First-principles data

boron oxide [P212121]; HSE06+D3; calculated band gap 6.94 eV [experiment: B2O3 (phase not stated): band gap = 9.0 eV]
omeiite (OsAs2) [Pnnm]; HSE06; calculated band gap 1.27 eV [experiment: optical gap = 0.9 eV (300 K, direct)]
Ho3AsSeS [Imm2]; r2SCAN+rVV10 (remark: 4f levels left out); calculated band gap 0.00 eV
Cs5RbIn2Bi2As2 [C2/m]; HSE06; calculated band gap 0.92 eV
MgNiO2 [R-3m]; r2SCAN+U; calculated band gap 3.95 eV
BeHfSe2 [P63mc]; HSE06; calculated band gap 0.74 eV
In2AsP [Pna21]; HSE06; calculated band gap 0.92 eV
Co3BeSi4 [R-3m]; PBEsol; calculated band gap 0.00 eV